First-principles data

With LAK ΔSCF on r2SCAN geometries, we obtain for an O atom (of a hydroxyl; neighbours In at 2.04 Å (which has 6 O), In at 2.10 Å (6 O); H at 1.025 Å; 1.02 Å from the defect) at interstitial H (charge -1; as a hydroxyl; nearest metals Zn at 2.5 Å, In at 2.5 Å, In at 2.7 Å, In at 2.8 Å and In at 3.0 Å) in amorphous In-Ga-Zn oxide (In:Ga:Zn = 4:1:1) (remark: a learned potential made the glass; metals trap two of the electrons, and in HSE06 such forms are almost never as stable as charge +1; includes a lasting rearrangement of the glass; without the cell's charged background, about 0.2 eV higher per unit of positive charge) an O 1s BE shift vs. mean O BE of the defect-free film of 0.56 eV.

With r2SCAN on HSE06 geometries, we obtain for the Zn_Al–Si_Al center in 2H-AlN (charge +1, spin 1/2, about C1 symmetry, nucleus: Al with 4 N at 1.87 to 1.90 Å, 1.9 Å from the atom with the most spin) (remark: the isotropic part lacks core polarization) a ²⁷Al isotropic hyperfine coupling constant of -21.2 MHz and a b(²⁷Al) = (A∥ − A_iso)/2 of 0.69 MHz.

Calculations on a slab model of the monoclinic HfO₂ (001) surface (P21/c, free-standing, 6 cation layers) ((2×1) surface supercell, unpassivated, 1 Be_Hf + 1 V_O per 53 Å², dopants in the central layers) with one-shot HSE06 on r2SCAN+rVV10 orbitals and geometries (remark: not checked against measurements; the doped film is only metastable; the k-mesh can miss a band edge) yield an IP (surface with the higher vacuum level) of 8.17 eV, an ionization potential (IP) at the face with the lower vacuum level of 7.20 eV, an electron affinity χ on the side with the higher vacuum level of 3.66 eV, an electron affinity of the surface with the lower vacuum level of 2.69 eV and a calculated band gap Eg (counting any surface states) of 4.51 eV.

Calculations on a Mo atom (in ClMoO2; bonded to 2 O and Cl, and to Ni of the surface) of the adsorbed product of the step MoO2Cl2 → MoO2Cl* + Cl* on bare Ni(111) (coverage 1.20 per nm²) with r2SCAN+rVV10 (remark: the product may have lower forms) yield a shortest Mo–O bond length of 1.75 Å, a longest Mo-O bond distance of 1.76 Å, a d_Mo-Cl of 2.27 Å, a bond length between adsorbate Mo and surface Ni of 2.32 Å and a height along the surface normal, measured from the adsorbate-free slab's topmost heavy atom of 2.1 Å.

Calculations on an O atom (bonded to 3 Ga; 3.56 Å from the defect) at an O vacancy with one H 2.9 Å away (charge -1; as H on metal; the missing O was bonded to 4 Ga; the metals nearest to the vacant site are Ga at 1.4 Å, Ga at 1.5 Å, Ga at 2.4 Å, Ga at 3.5 Å and Ga at 3.8 Å) in a-In-Ga-O (cation ratio In:Ga = 1:5) with HSE06 on r2SCAN geometries (remark: such values missed their lab check; a learned potential made the glass; metals trap two of the electrons, and in HSE06 such forms are almost never as stable as charge +1) yield a nuclear quadrupole coupling constant C_Q of ¹⁷O of 3.33 MHz.

With r2SCAN ΔSCF, we obtain for an O atom (bonded to 2 Hf at 2.10 to 2.29 Å and 3 Ti at 2.14 to 2.40 Å; 3.3 Å from the defect's centre; 1.5 Å outside the electrode's outer plane that the polarization points towards) at F on O's site (3.8 Å into the orthorhombic Hf0.5Zr0.5O2 from the electrode's outer plane that the polarization points towards) in a stack of TiN(111)/Hf₀.₅Zr₀.₅O₂ (orthorhombic)/TiN(111) + 5.6 O/nm² (remark: atoms' shifts narrowly missed their lab check; one small model of the interface; the oxide has a head-to-head domain wall; the oxide's binding energies are probably too high) an O 1s CEBE (zero at EF, scale calibrated to one measured line) of 532.00 eV.

Calculations on Fe_Al in rhombohedral LaAlO₃ (R-3c) (energetically preferred configuration in each charge state) with hybrid DFT (HSE06) (remark: the spin is unsure; not checked against measurements) yield a donor level (1+/0) above Ev of 1.02 eV.

With DFT (r2SCAN), we obtain for the Na_Mg–Ga_Mg center in B1 MgO (q = 0) (remark: such values missed their lab check) a mean initial-state O 1s binding energy shift of 2 atoms at 1.5 Å from the defect centre, relative to the pristine crystal of 0.23 eV, a mean initial-state O 1s binding energy shift of 2 atoms at 2.5 Å from the defect centre, relative to the pristine crystal of 0.62 eV, a mean initial-state O 1s binding energy shift of 2 atoms at 2.7 Å from the defect centre, relative to the pristine crystal of -0.51 eV, a mean initial-state O 1s binding energy shift of 2 atoms at 3.3 Å from the defect centre, relative to the pristine crystal of 0.54 eV and a mean initial-state O 1s binding energy shift of 2 atoms at 3.4 Å from the defect centre, relative to the pristine crystal of -0.52 eV.